Computed values

Ba2ZrSnO6 (Fm-3m) by PET-OMat-S (machine-learned potential) => volume 15 Å³/atom
Ca6SnGeO2 (P4/mmm), -1.2% biaxial strain in the (001) plane by SevenNet-l3i5 (machine-learned potential) => volume 22 Å³/atom